First-principles data

DFT (r2SCAN) run on IrRh (110) (Pmmn), 8.8 Å thick layer finished: surface energy = 2.43 J/m²
r2SCAN+D3(BJ)-ATM run on MgCuAs (11-20) (P3m1), 4.1 Å thick layer finished: ionization potential = 4.79 eV
DFT-PBEsol run on MgY4Te5 (I4/m), (100) surface, 9.6 Å film finished: surface energy = 0.55 J/m²
GAM run on SrMgZnGa2 (I-4m2) finished: density of states within about 0.4 eV of the Fermi level = 0.433 states/eV per atom